Simulation summary

formula, case, theory, remark, "mean ICOHP of the intact back bonds to Ga, In before the modification (surface O bonded to 1 H of the added atoms) [eV]", "mean ICOHP of the intact back bonds to Ga, In after the modification (surface O bonded to 1 H of the added atoms) [eV]"
otherwise bare amorphous InGaZnO₄ slab carrying 0.9 adsorbed HBr per nm², 1.16 nm² cell, r2SCAN+rVV10, from a provisional projection; one patch of a glass that a learned potential made, -6.38, -4.46